formula & symmetry & case & theory & remark & result \\
\hline
GeNbTi & #129 & - & HSEsol & - & D(E) averaged from about 0.2 eV below to about 0.2 eV above EF 0.459 states/eV per atom \\
VPd3 & Pm-3m & - & hybrid DFT (HSE06) & doubtful; without LO-TO splitting & highest phonon wavenumber at q = 0 (without LO–TO splitting) 195 cm^-1 \\
GeLaNRu & #129 & - & PET-OMat-S (machine-learned potential) & without LO-TO splitting & highest phonon wavenumber at q = 0 (without LO–TO splitting) 614 cm^-1 \\
LiCrSe2 & R3m & - & DFT-LDA & doubtful: it includes the strain energy of another functional's geometry & E_form -0.7 eV per atom \\
CsI3Li2 & #115 & at a pressure of 4 GPa & r2SCAN+D4 & - & lowest zone-center optical phonon frequency (negative if imaginary) 36.78 cm^-1; average ε∞ 3.476; n_avg (long-wavelength limit, mean over directions) 1.865; ne − no 0.002 \\
AuLaPtZn & #160 & - & DFT (r2SCAN) & - & D(E) averaged from about 0.2 eV below to about 0.2 eV above EF 0.442 states/eV per atom; mean magnitude of the group velocity on the Fermi surface 6.304 10⁵ m/s; Drude plasma energy ħω_p averaged over directions 5.006 eV; intraband plasma energy for polarisation parallel to the basal plane 5.514 eV; c-axis Drude plasma frequency 3.792 eV; direction-averaged ρλ 14.41 10⁻¹⁶ Ω m² \\
FrO4Rb2Ta & #121 & with the lattice vectors of FrK2TaO4 & DFT (r2SCAN) & without LO-TO splitting & highest phonon wavenumber at q = 0 (without LO–TO splitting) 854 cm^-1 \\
NaLu2NbO6 & R3 & - & DFT (r2SCAN) & - & calculated density 7.100 g/cc; ⟨dNN⟩ 2.065 angstrom; cell length a 5.548 angstrom; lattice parameter c 14.79 angstrom; mean distance between the sodium site and the 3 closest atoms 2.281 angstrom \\
HScTe & #187 & - & PET-OMat-S (machine-learned potential) & - & bulk modulus B 73 GPa \\
Br4CaSr & #65 & with the lattice vectors of SrCaCl4 & GW (G0W0 from r2SCAN) & - & calculated minimum vertical band gap 7.555 eV \\
Ba2H2Se & #139 & (100) plane strained biaxially by -1% & TASK & - & calculated band gap Eg 3.5 eV \\
CaAg2AlS4 & I-42m & - & DFT (PBEsol) & - & V/N 20 A^3/atom \\
As2Bi2CdGe2Mg & #5 & - & PET-OMat-S (machine-learned potential) & - & bulk modulus B 38 GPa \\
GePd5PtSi2 & #38 & - & DFT (PBEsol) & - & D(E) averaged from about 0.2 eV below to about 0.2 eV above EF 0.193 states/eV per atom; GH 51.93 GPa; E_VRH 143.2 GPa; polycrystalline Poisson's ratio ν (Hill average) 0.379; longitudinal sound velocity vl (polycrystalline) 4.909 km s⁻¹; speed of sound (shear waves, polycrystal) 2.171 km s⁻¹ \\
Ti2W5 & #166 & - & PBEsol+DMFT & - & largest lasting magnetic moment of any d shell in the paramagnetic regime 0.123 Bohr magnetons; largest equal-time local magnetic moment of any d shell 1.589 Bohr magnetons; quasi-particle mass in units of the bare band mass 1.046 \\
Ag2Au4BaSrZn4 & #12 & at a pressure of 1.5 GPa & DFT (r2SCAN) & - & cell length a 16.36 angstrom; b 4.491 angstrom; lattice parameter c 7.763 angstrom; calculated density 9.848 g/cc; ⟨dNN⟩ 2.757 angstrom; shortest Au–X distance (X in the first shell) 2.584 angstrom \\